{"compound": "(2×1)-reconstructed Si(100) carrying one F on every dimer atom", "system": "etch step (*Si)2SiF2 + HF(g) → (*Si)SiF3 + *SiH (HF breaking the Si-Si back bond; once the site has reacted with 1 F2), 1.18 nm² cell", "method": "RPBE//r²SCAN+rVV10", "remark": "r2SCAN+rVV10 missed its lab check on barriers", "activation barrier relative to the adsorbed state [eV]": 1.39, "transition-state energy vs. reactants at infinite separation [eV]": 1.46, "E_a,rev [eV]": 2.22, "overall barrier (largest rise from any state to a later one) [eV]": 1.46}
{"compound": "α-cristobalite SiO2(101) with 4.9 Q3 silanols (single Si-OH) per nm²", "system": "reaction O-SiMe3* + SiCl4 → O-SiCl3* + SiMe3Cl (inhibitor's displacement; following O-H* + SiMe3(NMe2) → O-SiMe3* + HNMe2; the grafted Si is bonded to one O of the surface), 1.63 nm² cell", "method": "r²SCAN+rVV10", "remark": "not checked against measurements", "activation barrier relative to the adsorbed state [eV]": 2.81, "saddle-point energy relative to the separated reactants [eV]": 2.35, "reverse reaction barrier relative to the adsorbed product state [eV]": 2.98, "overall reaction barrier, maximum energy rise from any state to a subsequent state, including product desorption [eV]": 2.81}